First-principles data

crystal & symmetry & system & functional & remark & result \\
\hline
MgMnAu$_2$ & P4/mmm, no. 123 & (110) face, film 4.5 angstroms in thickness & GGA-PBEsol & - & surface energy 1.1 J/m² \\
MgHg$_4$Te$_5$ & Cm, no. 8 & neutral native magnesium interstitial, 30-atom supercell, referenced to the pure elements & vdW-DF-C09 & doubtful: it includes the strain energy of another functional's geometry & defect formation energy 0.3 eV \\
Rh$_2$InSi & P4/mmm, no. 123 & neutral silicon antisite on the indium site, 32-atom supercell, referenced to the pure elements & GGA-PBEsol & - & defect formation energy 0.7 eV \\
Sr$_2$CaAg$_6$ & - & (10$\bar{1}$0)-oriented slab, t$_{film}$ ≈ 7 Å, surface ∥ parent {11-20}_hex, Cd replacing the outermost Ag & GAM & - & work function 3.7 eV \\
LiO$_2$Cl & - & sulfur substituting for chlorine in a sheet, sublattice concentration 1/8 & HSE06 hybrid DFT & - & substitution energy -2.8 eV \\
LaNiO$_3$ & R$\bar{3}$c, no. 167 & (11$\bar{2}$0) face, film 5.4 angstroms in thickness & HSE06 hybrid DFT & - & net moment 0.2 μB per atom \\
HfZrAg & I4mm, no. 107 & (110) face, film 6.8 angstroms in thickness & r2SCAN meta-GGA & - & surface energy 2.0 J/m² \\
Na$_2$MnP$_2$O$_7$ & P$\bar{1}$, no. 2 & - & r2SCAN+rVV10 & - & theoretical widest gap near the Fermi level 3.230 eV; theoretical gap between filled and empty levels 3.230 eV \\
ZrAuGaSn & Pmmm, no. 47 & - & r2SCAN+SOC & - & density of states within about 0.4 eV of the Fermi level 0.415 states/eV per atom \\
Ir3Ga2Al & P4/mmm & - & GGA-PBEsol & - & bulk modulus 245 GPa \\
SrRuRhP2 & I-4m2 & (100) surface, 5.9 Å film & GGA-PBEsol & - & theoretical band gap 0.0 eV \\
Mg5AgSn4 & P4/mmm & (110) surface, 9.4 Å film & HSE06 hybrid DFT & doubtful & density of states within about 0.2 eV of the Fermi level 0.324 states/eV per atom \\
ScBi$_3$Se$_4$TeS & Cm, no. 8 & - & HSE06 hybrid DFT & doubtful: it includes the strain energy of another functional's geometry & energy of mixing from Bi4Se4TeS and Sc4Se4TeS in the C2/m structure -1.859 meV/atom \\
La2Ni2GeAs & P-6m2 & Si substituting for Ge, 1 in 4 & r2SCAN meta-GGA & - & density of states within about 0.4 eV of the Fermi level 0.653 states/eV per atom \\
TaMo5Pt10 & Immm & - & EAM (force field) & - & shear modulus (Hill average) 31.24 GPa; Young's modulus (Hill average) 88.89 GPa; highest zone-centre vibration of the computed cell 191.8 cm⁻¹; Poisson's ratio (Hill average) 0.423; longitudinal speed of sound in a polycrystal 3.664 km/s; transverse speed of sound in a polycrystal 1.341 km/s \\
CsBrF$_6$ & R$\bar{3}$m, no. 166 & (11$\bar{2}$0) face, film 14.4 angstroms in thickness & r2SCAN meta-GGA & - & surface energy 0.1 J/m² \\